## MoOCl3 + SiH2Cl2 → Mo(SiH2ClO)Cl4 (addition, gas phase)
ωB97X-D3(BJ) results
Hirshfeld partial charge on Mo in the reaction product: 0.74 e
Hirshfeld partial charge on Si in the reaction product: 0.43 e